| Compound | System | Functional | Remark | Result |
|---|---|---|---|---|
| a-In–Ga–Zn–O with cation ratio In:Ga:Zn = 2:1:3 | Zn atom (bonded to 4 O; 3.95 Å from the defect) at an O vacancy holding one H (charge +1; as H on metal; the missing O was bonded to 3 In; nearest metals In at 2.1 Å, In at 2.2 Å, In at 2.6 Å, Ga at 2.7 Å and Ga at 3.2 Å) | LAK on r2SCAN geometries | such values missed their lab check; a learned potential made the glass | ⁶⁷Zn NQCC (C_Q) 12.6 MHz |
| amorphous InZnO_x (In/Zn = 1/1) | Zn atom (bonded to 4 O; 3.90 Å from the defect) at an O vacancy (charge +2; the missing O was bonded to 4 In; nearest metals In at 1.7 Å, In at 2.5 Å, In at 2.7 Å, In at 2.7 Å and Zn at 3.5 Å) | LAK on r2SCAN geometries | such values missed their lab check; a learned potential made the glass; the structure isn't a minimum in HSE06 | ⁶⁷Zn NQCC (C_Q) 23.6 MHz |
| amorphous GaZnO_x (Ga/Zn = 2/1) | Zn atom (bonded to 4 O; 3.15 Å from the defect) at an O vacancy (charge +2; the missing O was bonded to 2 Ga and 1 Zn; nearest metals Zn at 1.7 Å, Ga at 2.2 Å, Ga at 2.6 Å, Ga at 3.1 Å and Zn at 3.1 Å) | LAK on r2SCAN geometries | such values missed their lab check; a learned potential made the glass; includes a lasting rearrangement of the glass | ⁶⁷Zn NQCC (C_Q) -23.0 MHz |
| amorphous GaZnO_x (Ga/Zn = 1/5) | Zn atom (bonded to 3 O and 1 H; to 4 O without the defect; 1.66 Å from the defect) at an O vacancy holding one H (charge -1; as H on metal; the missing O was bonded to 5 Zn; nearest metals Zn at 2.0 Å, Zn at 2.0 Å, Zn at 2.2 Å, Zn at 2.4 Å and Zn at 2.5 Å) | r2SCAN | such values missed their lab check; a learned potential made the glass; it may ionize in a larger cell; metals trap two of the electrons, and in HSE06 such forms are almost never as stable as charge +1 | ⁶⁷Zn NQCC (C_Q) 16.9 MHz; quadrupolar asymmetry parameter η$_Q$ 0.63 |
| amorphous InZnO_x (In/Zn = 1/2) | Zn atom (bonded to 5 O at 1.94 to 2.15 Å), non-defective cell, melt-quench realization 7 | HSE06 on r2SCAN geometries | such values missed their lab check; a learned potential made the glass | ⁶⁷Zn NQCC (C_Q) -9.0 MHz |
| amorphous GaZnO_x (Ga/Zn = 1/2) | Zn atom (bonded to 4 O; 3.54 Å from the defect) at interstitial H (charge +1; as a hydroxyl; nearest metals Ga at 2.4 Å, Zn at 2.5 Å, Zn at 2.6 Å, Zn at 2.8 Å and Ga at 2.9 Å) | LAK on r2SCAN geometries | such values missed their lab check; a learned potential made the glass; includes a lasting rearrangement of the glass; the sign means little, as η is near 1 | ⁶⁷Zn NQCC (C_Q) -15.8 MHz |
| amorphous InZnO_x (In/Zn = 2/1) | Zn atom (bonded to 4 O; 2.83 Å from the defect) at an O vacancy (charge 0; the missing O was bonded to 3 In and 1 Zn; nearest metals In at 2.0 Å, In at 2.1 Å, In at 2.5 Å, Zn at 2.8 Å and In at 3.0 Å) | LAK on r2SCAN geometries | such values missed their lab check; a learned potential made the glass; it may ionize in a larger cell | ⁶⁷Zn NQCC (C_Q) 22.5 MHz |
| a-In–Ga–Zn–O with cation ratio In:Ga:Zn = 3:1:1 | Zn atom (bonded to 4 O; 2.51 Å from the defect) at an O vacancy (charge 0; the missing O was bonded to 2 In and 2 Zn; nearest metals In at 1.6 Å, In at 1.8 Å, Zn at 2.3 Å, Zn at 2.5 Å and Zn at 3.2 Å) | r2SCAN | such values missed their lab check; a learned potential made the glass; includes a lasting rearrangement of the glass | ⁶⁷Zn NQCC (C_Q) 26.3 MHz; quadrupolar asymmetry parameter η$_Q$ 0.73 |
| amorphous GaZnO_x (Ga/Zn = 1/1) | Zn atom (bonded to 4 O; 3.84 Å from the defect) at an O vacancy holding one H (charge -1; as H on metal; the missing O was bonded to 2 Ga and 1 Zn; nearest metals Ga at 1.4 Å, Ga at 2.0 Å, Zn at 2.0 Å, Ga at 3.3 Å and Ga at 3.5 Å) | LAK on r2SCAN geometries | such values missed their lab check; a learned potential made the glass; metals trap two of the electrons; includes a lasting rearrangement of the glass | ⁶⁷Zn NQCC (C_Q) 27.8 MHz |
| amorphous In-Zn oxide (In:Zn = 1:3) | Zn atom (bonded to 4 O at 1.90 to 2.05 Å) (the lower in coupling of 2 such), defect-free, quenched sample 6 | HSE06 on r2SCAN geometries | such values missed their lab check; a learned potential made the glass | ⁶⁷Zn NQCC (C_Q) 17.6 MHz |
| amorphous GaZnO_x (Ga/Zn = 5/1) | Zn atom (bonded to 5 O at 2.02 to 2.16 Å), non-defective cell, melt-quench realization 8 | r2SCAN | such values missed their lab check; a learned potential made the glass | ⁶⁷Zn NQCC (C_Q) 11.5 MHz; quadrupolar asymmetry parameter η$_Q$ 0.46 |
| a-In–Ga–Zn–O with cation ratio In:Ga:Zn = 1:3:6 | Zn atom (with a share of the trapped electrons; neighbours O at 1.97, 2.08 and 2.19 Å; nearest metal Ga at 2.56 Å; 1.3 Å from the defect) at an O vacancy (charge 0; the missing O was bonded to 1 Ga and 2 Zn; nearest metals Zn at 1.3 Å, Ga at 1.6 Å, Ga at 2.8 Å, Zn at 2.9 Å and Zn at 3.4 Å) | HSE06 on r2SCAN geometries | such values missed their lab check; a learned potential made the glass | ⁶⁷Zn NQCC (C_Q) -23.2 MHz; quadrupolar asymmetry parameter η$_Q$ 0.59 |
| amorphous InZnO_x (In/Zn = 1/5) | Zn atom (bonded to 4 O; 3.54 Å from the defect) at an O vacancy (charge +2; the missing O was bonded to 2 In and 2 Zn; nearest metals In at 2.4 Å, In at 2.5 Å, Zn at 2.6 Å, Zn at 2.6 Å and Zn at 3.4 Å) | HSE06 on r2SCAN geometries | such values missed their lab check; a learned potential made the glass | ⁶⁷Zn NQCC (C_Q) -16.9 MHz |
| a-In–Ga–Zn–O with cation ratio In:Ga:Zn = 3:2:1 | Zn atom (neighbours O at 1.92, 1.92, 2.03 and 2.23 Å; nearest metal In at 3.08 Å; 2.61 Å from the defect) at an O vacancy (charge +2; the missing O was bonded to 1 In, 1 Ga and 2 Zn; nearest metals In at 2.2 Å, Zn at 2.3 Å, Ga at 2.5 Å, Zn at 2.6 Å and In at 3.6 Å) | r2SCAN | such values missed their lab check; a learned potential made the glass; includes a lasting rearrangement of the glass | ⁶⁷Zn NQCC (C_Q) 43.0 MHz; quadrupolar asymmetry parameter η$_Q$ 0.71 |
| amorphous In-Ga-Zn oxide (In:Ga:Zn = 1:1:2) | Zn atom (bonded to 5 O; 2.92 Å from the defect) at an O vacancy holding one H (charge +1; as H on metal; the missing O was bonded to 1 In, 1 Ga and 2 Zn; nearest metals Ga at 1.8 Å, Zn at 2.2 Å, In at 2.5 Å, Zn at 2.9 Å and Ga at 3.2 Å) | HSE06 on r2SCAN geometries | such values missed their lab check; a learned potential made the glass | ⁶⁷Zn NQCC (C_Q) 16.3 MHz |
| amorphous In-Ga-Zn oxide (In:Ga:Zn = 2:3:1) | Zn atom (bonded to 4 O at 1.96 to 2.08 Å), defect-free, quenched sample 6 | r2SCAN | such values missed their lab check; a learned potential made the glass | ⁶⁷Zn NQCC (C_Q) -19.1 MHz; quadrupolar asymmetry parameter η$_Q$ 0.33 |